First-principles data

When Zn3Cd3S4Se2(100) surface (C2, No. 5) (12.1 Å thick layer) is calculated with HSE12, the CBM depth below vacuum is 3.70 eV.